First-principles data

Q: What does GGA-PBEsol give for Mn2STe (Pm) (+1.5% uniaxial strain along [100], other dimensions held) (remark: doubtful: the gap is so narrow that the bands may be inverted)?
A: The harmonic average of the effective mass of holes over crystal directions is 0.531 m₀.

Q: What does PBE+U give for ordered Hf0.25Zr0.5Ti0.25O2 (Pm) (uniaxial strain ∥ [100]: +2.4%)?
A: The harmonic average of the effective mass of holes over crystal directions is 2.696 m₀.

Q: What does GGA-PBE give for antifluorite lithium telluride (Fm-3m)?
A: The harmonic average of the effective mass of holes over crystal directions is 0.469 m₀.

Q: What does GGA-PBEsol give for Y2In3BN6 (Cm) (remark: doubtful)?
A: The harmonic average of the effective mass of holes over crystal directions is 1.319 m₀.

Task: estimate the GGA-PBEsol result for Ba3B2As4 (P212121).
Answer: harmonic average of the effective mass of holes over crystal directions 1.554 m₀

Task: estimate the GGA-PBE result for Si2CN4 (Aea2) (remark: doubtful).
Answer: harmonic average of the effective mass of holes over crystal directions 2.093 m₀

Task: estimate the GGA-PBEsol result for Cs3BrI2 (C2/m) (+2% isotropic strain within the (010) plane).
Answer: harmonic average of the effective mass of holes over crystal directions 1.103 m₀, E(ε) − E(0) 2.420 meV/atom and ⟨σ_∥⟩ (tension positive) 0.435 GPa

Q: What does PBE+D3 give for ordered Ge1.5Si1.5N4 (Imm2) (-1.5% isotropic strain within the (001) plane) (remark: doubtful)?
A: The harmonic average of the effective mass of holes over crystal directions is 0.938 m₀.